Calculated properties

Crystal & Symmetry & Case & Functional & Remark & Result & experimental value \\
\hline
NbTa$_6$ & R$\bar{3}$, #148 & - & DFT-r2SCAN & - & cell volume per atom 18 Å^3/atom & - \\
orthorhombic CaTiO3 & Pnma & (001) surface, 10.7 Å film & DFT-PBEsol & - & VBM depth below vacuum 6.2 eV & - \\
AlCoRh$_2$ & P3m1, #156 & - & MACE-MPA-0 (machine-learned potential) & without LO-TO splitting & highest optical phonon frequency at Γ 323 cm^-1 & - \\
IrMnMoSi & F$\bar{4}$3m, #216 & - & DFT-PBEsol & - & formation enthalpy -0.4 eV per atom & - \\
Zn$_5$LiCu$_8$ & C2/m, #12 & - & DFT-HSE06 & - & DOS near E$_F$ (about ±0.4 eV) 0.215 states/eV per atom & - \\
Ni$_3$ZrGe$_2$ & P6$_3$/mmc, #194 & Hf-for-Zr substitution, site fraction 1/6 & DFT-HSE06 & - & DOS near E$_F$ (about ±0.4 eV) 0.444 states/eV per atom & - \\
AlGa$_5$N$_3$As$_3$(10$\bar{1}$0) surface & P31m, #157 & 16.0-Å-thick slab & DFT-r2SCAN & - & calculated electronic band gap 0.0 eV & - \\
Sc4CdAg & Cmmm & - & DFT-r2SCAN & - & cell volume per atom 23 Å^3/atom & - \\
Rh$_3$W & P6$_3$/mmc, #194 & As-for-Rh substitution, site fraction 1/18 & BEEF-vdW & - & energy of substitution 1.3 eV & - \\
MgZnSe2 & I-42d & - & DFT-PBEsol & - & m$_e$* 0.14 m₀ & - \\
Sn$_5$Ge$_7$ & Cm, #8 & - & DFT-PBEsol & - & DOS near E$_F$ (about ±0.4 eV) 0.111 states/eV per atom & - \\
Rh$_2$Ta(0 0 1) surface & Cmcm, #63 & 3.9-Å-thick slab & r2SCAN+SOC & - & WF 4.7 eV & - \\
La2Ir4InGa3 & P-4m2 & - & BLYP & - & formation enthalpy -0.7 eV per atom & - \\
TiGaAl & I41/amd & neutral Ti-on-Ga antisite, 24-atom cell & DFT-HSE06 & - & DOS near E$_F$ (about ±0.4 eV) 0.357 states/eV per atom & - \\
InLiSe$_2$ & I4$_1$/amd, #141 & - & DFT-PBEsol & - & G$_{VRH}$ 28.96 GPa; E$_{Hill}$ 71.23 GPa; C11 100.9 GPa; C12 23.91 GPa; C13 21.20 GPa; C33 68.00 GPa & - \\
Bi$_4$ScSbTe$_9$ & Cm, #8 & - & r2SCAN+D3(BJ) & - & cell volume per atom 34 Å^3/atom & - \\
Pt$_5$Se$_4$ & P2$_1$/c, #14 & - & MS-PBEl & doubtful: it includes the strain energy of another functional's geometry & formation enthalpy -0.3 eV per atom & formation enthalpy -63.4 kcal/mol (298 K) \\
Zr2B & R-3m & S substituting for B, 1 in 8 & r2SCAN+rVV10 & - & DOS near E$_F$ (about ±0.4 eV) 0.673 states/eV per atom & - \\
IrAu8 & I4/mmm & - & DFT-r2SCAN & - & cell volume per atom 17 Å^3/atom & - \\
Zn$_2$CuPdBa$_4$ & P$\bar{6}$m2, #187 & - & r2SCAN+rVV10 & - & DOS near E$_F$ (about ±0.2 eV) 0.839 states/eV per atom & - \\
TiRh3 & Pm-3m & (111) surface, 6.6 Å film & MS-PBEl & - & WF 4.7 eV & - \\
Pt3NiAl2 & C2/m & - & DFT-HSE06 & - & DOS near E$_F$ (about ±0.4 eV) 0.271 states/eV per atom & - \\
MoTa$_5$N$_6$ & P31m, #157 & neutral H interstitial, 36-atom cell, chemical potentials of the pure elements & SevenNet-l3i5 (machine-learned potential) & - & formation energy 1.1 eV & - \\
Mn$_3$Ge & Pm$\bar{3}$n, #223 & - & DFT (LDA) & - & calculated electronic band gap 0.0 eV & Mn3Ge (phase not stated): band gap 0 eV (a metal, no gap) \\